DFT results

| formula | symmetry | system | method | result |
|---|---|---|---|---|
| V4Ru4Rh5 | I4/m | 99Ru Mössbauer spectrum | DFT (r2SCAN) | Ru isomer shift δ (vs. Ru metal) 0.03 mm/s; Mössbauer quadrupole coupling of ruthenium -0.16 mm/s; EFG tensor eigenvalue V<sub>zz</sub> for Ru -2.07 ×10²¹ V/m²; asymmetry parameter η of the Ru EFG tensor 0.94 |
| Mg<sub>2</sub>CrN<sub>3</sub> (magnesium chromium nitride) | Cmc2<sub>1</sub>, #36 | - | DFT (r2SCAN) | density of states effective mass for electrons 1.8 m0; CB effective density of states at 300 K 6.3e+19 per cm³; separation between the lowest conduction band and the next one of the same spin 0.92 eV; energy of the opposite-spin conduction band minimum above the CBM 0.90 eV; effective mass of a hole (m*<sub>h</sub>) 4.8 m0; density of states effective mass of holes 4.3 m0 |
| Sc-Mg-Ru compound Sc<sub>5</sub>MgRu<sub>6</sub> | Immm, #71 | - | DFT (r2SCAN) | mean atoms-in-molecules (AIM) charge on Sc 1.47 e; mean atoms-in-molecules (AIM) charge on Mg 1.57 e; mean atoms-in-molecules (AIM) charge on Ru -1.49 e |
| Ti-Co-Ga compound TiCo<sub>6</sub>Ga | P4/mmm, #123 | - | DFT (r2SCAN) | shear modulus μ 72.1 GPa; Young modulus 191 GPa; Poisson ratio (ν) 0.33; crystallographic density D<sub>x</sub> 8.46 g/cm³; bulk modulus under hydrostatic loading 184 GPa; universal anisotropic index 3.8 |